Computed values

compound  system  theory  remark  ¹⁷O quadrupolar coupling constant C_Q [MHz]
a-Ga-Zn-O (cation ratio Ga:Zn = 1:5)  O atom (bonded to 1 Ga and 3 Zn at 1.87 to 2.03 Å), no defects, quench #1  r2SCAN with semicore states  such values missed their lab check; a learned potential made the glass; the sign means little, as η is near 1  2.50